Simulation summary

When a free-standing ZrO2 slab (parent phase: polar orthorhombic Pca21, orientation: (110), cation layers: 8) (polar axis c, in-plane lattice relaxed, with areas as cut, bare) is calculated with r²SCAN+rVV10 (remark: not checked against measurements), the spacing between cation layers 1 and 2 (counted from the surface, mean of both faces) is 1.312 Å, the spacing between cation layers 2 and 3 (counted from the surface, mean of both faces) is 2.218 Å, the spacing between cation layers 3 and 4 (counted from the surface, mean of both faces) is 1.504 Å and the spacing between cation layers 4 and 5 (counted from the surface, mean of both faces) is 2.122 Å. When MoCl5 adsorbed on a full inhibitor layer of butanal (bound by butanal → C4H7O* + H*; 3.8 per nm²) on clean C54-TiSi2(001) (1.57 nm² cell) is calculated with transition-state theory on r²SCAN+rVV10 (remark: not checked against measurements; the inhibitors move aside, over an unknown barrier; the slab has a lower form; with estimated vibrations), the Arrhenius activation energy of molecular desorption (400 °C) is 2.63 eV, the log10 of the prefactor of molecular desorption in s⁻¹ (400 °C) is 19.4, the log10 of the rate constant of molecular desorption in s⁻¹ (250 °C) is -6.0, the log10 of the rate constant of molecular desorption in s⁻¹ (400 °C) is -0.4 and the log10 of the rate constant of molecular desorption in s⁻¹ (550 °C) is 3.2. We ran ωB97M-V//ωB97X-D3(BJ) on the gas-phase dissociative electron attachment e⁻ + Te(SMe)2 → Te(SMe)⁻ + SMe (remark: not checked against measurements) and found that its thermochemical threshold energy at 0 K is 0.17 eV. When CH3CH* → CH2CH* + H* on Ru(10-11) is calculated with harmonic transition-state theory on r²SCAN+rVV10//rev-vdW-DF2 (remark: the same calculation in rev-vdW-DF2 missed its lab check on barriers), the log10 of the forward rate constant in s⁻¹ (200 °C) is 10.0, the log10 of the forward rate constant in s⁻¹ (300 °C) is 10.4, the log10 of the forward rate constant in s⁻¹ (400 °C) is 10.8 and the log10 of the backward rate constant in s⁻¹ (300 °C, per site at unit coverages) is 7.0. When the gas-phase reaction [Cu(iPr-fmd)]2 → 2 Cu(iPr-fmd) (iPr-fmd: N,N'-diisopropylformamidinato) is calculated with a collision-limit estimate on ωB97M-V//PBE0-D3(BJ) (remark: not checked against measurements; the functionals disagree widely), the log10 of an upper bound on the high-pressure rate constant in s⁻¹ (200 °C) is -27.6, the log10 of an upper bound on the high-pressure rate constant in s⁻¹ (300 °C) is -19.2 and the log10 of an upper bound on the high-pressure rate constant in s⁻¹ (400 °C) is -13.3. When gaseous BBr3(py) (name: tribromo(pyridine)boron) is calculated with ωB97M-V without VV10//ωB97X-D3(BJ), the dipole moment is 8.69 D. We ran r²SCAN on a substitutional H impurity at the As site in zinc-blende aluminum arsenide (charge +2, H relaxed off the site) and found that its on-site force constant of H (softest direction) is 1.7 eV/Å², its on-site force constant of H (intermediate direction) is 2.1 eV/Å² and its on-site force constant of H (stiffest direction) is 2.4 eV/Å². When the second intermediate in the aqueous cleavage of the Nb-O bond of NbO(OH)2-ONbO(OH)2 (a cluster model of Nb2O5) by H2O2 (keeping its O-O bond) (3 further explicit waters, etchant at 1 mol/L, a path on which the metal first binds the new group; at this point: with the bond whole and a new group other than water on the metal) is calculated with B3LYP-D4/C-PCM, the Nb-O distance (bond to the leaving group) is 2.072 Å. We ran PBE0-D3(BJ) on gaseous MoO2(NH2)2 and found that its dipole moment is 3.91 D, its HOMO energy is -7.70 eV, its theoretical HOMO-LUMO gap is 5.87 eV, its zero-point energy is 149.3 kJ/mol, its standard entropy at 298 K is 344 J/(mol K) and its harmonic wavenumber of the strongest infrared band is 368 cm-1. When the aminated m-HfO2(001) surface with 3.8 bridging NH2 and 3.8 bridging OH groups per nm², following uptake of 5.7 HCl molecules per nm² (1.05 nm² cell) is calculated with r²SCAN+rVV10 (remark: a rebuilt layer, which a real surface needn't reach; from a provisional projection; the starting surface has a lower form), the mean ICOHP of the intact back bonds to Hf before the modification (surface N bonded to 1 H of the added atoms) is -4.45 eV and the mean ICOHP of the intact back bonds to Hf after the modification (surface N bonded to 1 H of the added atoms) is -3.23 eV. When the tetragonal (P42/nmc) phase of HfO2 doped with In on 6.25% of cation sites, with 1.56% of the O sites vacant for charge compensation (clamped to the polar phase's (111) plane at +2% biaxial strain, in its own lowest orientation, one quasi-random Hf30In2O63 cell) is calculated with LDA (remark: the same calculation in r2SCAN+rVV10 missed its lab check; the tetragonal cell is distorted, and is tetragonal only on average), the mean static permittivity (at fixed strain) is 31.5, the static permittivity normal to the film (at fixed strain, with its fourfold axis at about 55° to the film's normal) is 26.7, the lowest principal static permittivity (at fixed strain) is 19.6, the middle principal static permittivity (at fixed strain) is 33.2 and the highest principal static permittivity (at fixed strain) is 41.8. When PtO2* → PtO* + O* on Pt(111) is calculated with rev-vdW-DF2, the Pt-O distance in the transition state (breaking bond) is 2.73 Å, the magnitude of the transition state's imaginary frequency (rigid slab) is 194 cm-1, the net Bader charge on the adsorbate in the transition state is -0.92 e and the zero-point correction to the forward barrier is -0.03 eV.